First-principles data

With DFT-r2SCAN, we obtain for Ti(CO₃)₂ (titanium(IV) carbonate) in P2₁/c (spin-restricted) a volume of 11.6 Å³/atom.